DFT results

Compound  Space group  Method  Result  expt.
SrFe8Sc4V2O24  P-3m1  r2SCAN+U  density 4.27 g/cm³; energy above competing phases 49 meV/atom  -
V$_{12}$Fe$_{5}$B$_{2}$  P4/mbm  r2SCAN  density 6.65 g/cm³; energy above competing phases 61 meV/atom; cohesive energy 5.05 eV/atom; states at Fermi level 0.61 per eV per atom  -
Mg$_{7}$NiMn$_{6}$O$_{14}$  R$\bar{3}$  r2SCAN+U  density 4.63 g/cm³  -
BiCo$_{2}$GaO$_{5}$  Pca2$_{1}$  r2SCAN+U+rVV10  density 6.80 g/cm³; energy above competing phases 56 meV/atom  -
α-sodium metavanadate  -  r2SCAN  density 2.92 g/cm³; cohesive energy 5.36 eV/atom  density 2.91 g/cm³ (α, monoclinic, single crystal, directly measured)
Ba$_{4}$TiAs$_{4}$  P$\bar{4}$3n  r2SCAN  density 4.81 g/cm³; energy above competing phases -66 meV/atom; cohesive energy 4.06 eV/atom  -
BaTi2O4  Pmmn  r2SCAN+U  density 4.86 g/cm³; energy above competing phases 26 meV/atom  -
V$_{2}$OS$_{3}$  P$\bar{1}$  r2SCAN+rVV10  density 3.63 g/cm³; energy above competing phases 81 meV/atom; cohesive energy 5.05 eV/atom; states at Fermi level 0.12 per eV per atom  -
L10 Ni$_{2}$FeGa  -  r2SCAN  density 8.65 g/cm³; energy above competing phases 24 meV/atom; cohesive energy 4.44 eV/atom; states at Fermi level 1.09 per eV per atom  -
LaHfSbO$_{6}$  P2$_{1}$/m  r2SCAN+rVV10  density 7.02 g/cm³; energy above competing phases 25 meV/atom; cohesive energy 6.44 eV/atom  -
V$_{3}$Te$_{2}$Se  P6$_{3}$/mmc  r2SCAN+rVV10  density 6.37 g/cm³; energy above competing phases 35 meV/atom; cohesive energy 4.49 eV/atom  -
IrP$_{2}$O$_{5}$  P1  r2SCAN+rVV10  density 5.73 g/cm³; energy above competing phases 92 meV/atom; cohesive energy 5.42 eV/atom; states at Fermi level 0.11 per eV per atom  -